Simulation summary

When an O atom (bonded to 1 In and 2 Ga at 1.86 to 2.13 Å) in amorphous multicomponent oxide with In, Ga and Zn cations in a mole ratio of 1:4:1 (quenched structure 5, no defects) is calculated with HSE06 on r²SCAN geometries (remark: such values missed their lab check; a learned potential made the glass), the quadrupole coupling C_Q of ¹⁷O is 5.56 MHz.
We ran HSE06 on r²SCAN geometries on an O atom (bonded to 2 In and 1 Zn; 3.88 Å from the defect) at interstitial H (charge -1; as H on metal; nearest metals Zn at 1.7 Å, Zn at 1.7 Å, Zn at 2.9 Å, Zn at 3.1 Å and Zn at 3.2 Å) in amorphous ternary oxide containing indium and zinc in a mole ratio of 1 to 5 (remark: such values missed their lab check; a learned potential made the glass; usually not the lowest form at this charge) and found that its quadrupole coupling C_Q of ¹⁷O is 4.53 MHz.